Calculated properties

Task: estimate the DFT (LDA) result for TaMn4Au (space group F-43m).
Answer: magnetic moment 0.00 μB/atom

Q: What does vdW-DF2 give for Mn2PdFe9 (space group P4/mmm)?
A: The density of states within about 0.4 eV of the Fermi level is 1.286 states/eV per atom, the spin polarisation near the Fermi level is 11.70 % and the largest spin moment on one atom is 2.280 μB.